First-principles data

Al(N(CH3)2)2(iPr-amd) adsorbed on Al/Co-terminated CoAl(110), iPr-amd: N,N'-diisopropylacetamidinate by rev-vdW-DF2 → longest C-N bond length in the adsorbate 1.48 angstrom
clean Ru(0001), ordered monolayer of the sulfonic acid C4H10O3S (R-SO3H → RSO3* + ½ H2, R = butyl), 3.97 × 10¹⁴ molecules/cm², 1 per cell by rev-vdW-DF2 → number of gauche dihedrals in the tail chains 0 per cell, average number of bonds to the surface 3 per molecule, mean O_ads–Ru_surf bond length 2.22 angstrom